Calculated properties

Calculations on TS2 for cleavage of the Ga–O bond of the Ga2O3 model cluster Ga(OH)2(H2O)-OGa(OH)2(H2O) by H2SO4 in water (3 further explicit waters, etchant at 1 mol/L, its parts already together, a path on which the metal first binds the new group; at this point: Ga-O breaks and H transfer) with ωB97M-V/SMD//B3LYP-D4 yield a Ga-O Wiberg bond order (bond to the leaving group) of 0.06, an intrinsic atomic orbital charge on the central Ga of 1.33 e and an intrinsic atomic orbital charge on the leaving O of -0.91 e.